Calculated properties

compound	space group	system	theory	remark	equilibrium E$_a$ for Ru-vacancy-assisted diffusion from the ground-state site, Ru-rich [eV]	equilibrium E$_a$ for Al-vacancy-assisted diffusion from the ground-state site, Ru-rich [eV]	equilibrium E$_a$ for Ru-vacancy-assisted diffusion from the ground-state site, Al-rich [eV]	equilibrium E$_a$ for Al-vacancy-assisted diffusion from the ground-state site, Al-rich [eV]
ruthenium aluminide	Pm$\bar{3}$m	Cr impurity, rich limits from the elemental reference phases or the onset of spontaneous vacancy formation, neglecting secondary compound phases	PBEsol on r2SCAN geometries	the same calculation in r2SCAN missed its lab check; this route is in doubt	5.16	6.06	2.75	8.66